{"compound": "Co3NiSi8", "space_group": "#65", "system": "+1.6% biaxial strain in the (001) plane, other dimensions held", "method": "GFN1-xTB (tight binding)", "E_strained − E_unstrained [meV atom⁻¹]": 6.943, "average in-plane stress (tensile positive) [GPa]": 4.585}
{"compound": "ordered AgGa0.5Al0.5S2", "space_group": "#39", "method": "optB88-vdW", "remark": "doubtful: it includes the strain energy of another functional's geometry", "ΔE vs. I-4 order [meV atom⁻¹]": 61.63}
{"compound": "ordered BaZrSe1.5Te1.5", "space_group": "#187", "method": "BLYP", "D(E) averaged from about 0.2 eV below to about 0.2 eV above E_F [states/eV per atom]": 0.287}
{"compound": "TiMoCoAl", "space_group": "#47", "system": "+1.5% biaxial strain in the (010) plane", "method": "EAM (force field)", "remark": "doubtful: it relaxed to a cell whose proportions differ from the given one's by over 8%; without LO-TO splitting", "highest-frequency Γ mode without LO–TO splitting [cm-1]": 293}
{"compound": "FeMn2CSn", "space_group": "#123", "method": "revPBE", "D(E) averaged from about 0.2 eV below to about 0.2 eV above E_F [states/eV per atom]": 0.839, "spin polarization near the Fermi level [%]": -19.74, "highest spin moment of any atom [Bohr magnetons]": 1.624}
{"compound": "Ga2NP", "space_group": "#166", "system": "on the lattice of Al2NP", "method": "DFT (PBEsol)", "D(E) averaged from about 0.2 eV below to about 0.2 eV above E_F [states/eV per atom]": 0.249, "Fermi velocity averaged over the Fermi surface [10⁵ m/s]": 9.196}
{"compound": "Ge3C", "space_group": "#186", "method": "GFN1-xTB (tight binding)", "lowest zone-center optical phonon frequency (negative if imaginary) [cm-1]": 44.78}
{"compound": "ordered Sn0.75Si0.25O2", "space_group": "#71", "system": "+2.25% biaxial strain in the (001) plane, other dimensions held", "method": "DFT (PBEsol)", "average nearest-neighbor distance ⟨d_NN⟩ [angstrom]": 1.927, "shortest bond length from O to its first coordination sphere [angstrom]": 1.844, "maximum first-shell bond length around oxygen [angstrom]": 2.084}
{"compound": "beta-Si3N4", "space_group": "#176", "system": "-1% biaxial strain in the (10-10) plane", "method": "DFT (PBEsol)", "harmonic mean of the directional hole effective masses [m0]": 1.019, "E_strained − E_unstrained [meV atom⁻¹]": 3.226, "average in-plane stress (tensile positive) [GPa]": -4.843}
{"compound": "Cs2LiLaCl6", "space_group": "#139", "method": "PBE+D3(BJ)", "computed bandgap [eV]": 4.59}
{"compound": "LuGa3Te4", "space_group": "#97", "method": "DFT (r2SCAN)", "computed bandgap [eV]": 0.00}
{"compound": "GdGa3O6", "space_group": "Cm", "method": "DFT (PBEsol)", "volume [Å3/atom]": 12.1}
{"compound": "Au2CuSn3", "space_group": "#36", "system": "+2% biaxial strain in the (001) plane, other dimensions held", "method": "PET-OMAD-S (machine-learned potential)", "E_strained − E_unstrained [meV atom⁻¹]": 9.012, "average in-plane stress (tensile positive) [GPa]": 3.256}
{"compound": "CuPt-ordered In2PAs", "space_group": "R3m", "system": "+2% biaxial strain in the (0001) plane, other dimensions held", "method": "DFT (r2SCAN)", "computed E_g (direct) [eV]": 0.352}
{"compound": "AlBCO", "system": "two-dimensional structure", "method": "DFT (PBEsol)", "remark": "doubtful", "electron affinity [eV]": 3.24}
{"compound": "CaMgZr2P4", "space_group": "#123", "method": "MACE-MPA-0 (machine-learned potential)", "remark": "without LO-TO splitting", "highest-frequency Γ mode without LO–TO splitting [cm-1]": 369}